Simulation summary

[r²SCAN] BaBiO3 (Pm-3m): L* (CIELAB colour) = 25, CIELAB red-green coordinate a* = -5, b* = -26, C* = 27
[r²SCAN] pyrite-type OsO₂: L* (CIELAB colour) = 91, CIELAB red-green coordinate a* = -16, b* = 29, C* = 33
[r2SCAN+rVV10] CuPtTe₄ (P2/m, No. 10): L* (CIELAB colour) = 87, CIELAB red-green coordinate a* = 0.00, b* = 2, C* = 2
[r2SCAN+rVV10] ordered BaAuAs₀.₅P₀.₅ (P6̄m2, No. 187): L* (CIELAB colour) = 72, CIELAB red-green coordinate a* = -6, b* = 7, C* = 9
[r²SCAN] Mg₄InBi (P4/mmm, No. 123): L* (CIELAB colour) = 80, CIELAB red-green coordinate a* = -2, b* = -4, C* = 4
[r²SCAN] TiVCo (Cmcm, No. 63): L* (CIELAB colour) = 79, CIELAB red-green coordinate a* = 2, b* = 0.00, C* = 2
[r²SCAN] Ni₆SnAs (P4/mmm, No. 123): L* (CIELAB colour) = 83, CIELAB red-green coordinate a* = 1, b* = 10, C* = 10
[r²SCAN] ScAgGa (P6₃/mmc, No. 194): L* (CIELAB colour) = 75, CIELAB red-green coordinate a* = 6, b* = 8, C* = 10